Formula  Symmetry  Theory  Reflectance (450 nm) [%]  Reflectance (550 nm) [%]  Reflectance (633 nm) [%]  Reflectance (650 nm) [%]
Ag5SbSe5  C2/m  DFT-r2SCAN  38  37  35  35